{"compound": "AgPuSnCl6", "space_group": "P-31c", "method": "r2SCAN+U", "E_f [eV per atom]": -1.6}
{"compound": "tetragonal Rb2VI2Cl4", "space_group": "I4/mmm, #139", "method": "r2SCAN+U+rVV10", "E_f [eV per atom]": -1.5}